Calculated properties

[HISS] D019 WIr3 in P63/mmc, (10-10) slab, 19.0 Å thick film (remark: doubtful): DOS within ~0.2 eV of EF = 0.460 states/eV per atom